Calculated properties

Ba2CaSnSe4 [P2/m], Ag_{Sn} defect, 1 in every 4 substituted by DFT-r2SCAN (remark: doubtful) → net spin moment of the cell 1 μB
trirutile MgBi2O6, P_{O} defect (site 2 of 2), 1 in every 24 substituted by DFT-HSE06 (remark: doubtful) → net spin moment of the cell 0.500 μB, largest spin moment on one atom 0.149 μB
GeCr2VSe6 [R3], Al_{Ge} defect, 1 in every 4 substituted by HISS (remark: doubtful: the cells may be in different spin or electronic states, so their differences needn't come from the stated change) → net spin moment of the cell 31 μB, largest spin moment on one atom 3.193 μB
Mg3VO4 [Cmmm], Ta_{V} defect, 1 in every 4 substituted by DFT-r2SCAN → net spin moment of the cell 0.000 μB, largest spin moment on one atom 2.314 μB
niobium diarsenide (NbAs2) [C2/m], Mn_{Nb} defect, 1 in every 16 substituted by DFT-r2SCAN (remark: doubtful: the moment doesn't fit the electron count, so bands are partly filled on this k-mesh) → net spin moment of the cell 2.481 μB, largest spin moment on one atom 3.413 μB
chalcopyrite copper indium disulfide, Hf_{Cu} defect, 1 in every 8 substituted by GAM → net spin moment of the cell 0.909 μB, largest spin moment on one atom 0.385 μB
Sr2AlBiO6 [P21/c], V_{Bi}^× defect, 40-site supercell by r²SCAN+D3(BJ)-ATM → net spin moment of the cell 5 μB, largest spin moment on one atom 0.683 μB
Cu2ZnSiS4 [Pmn21], I substituting for S (site 2 of 3), 1 in 16 by BLYP → net spin moment of the cell 1 μB, largest spin moment on one atom 0.343 μB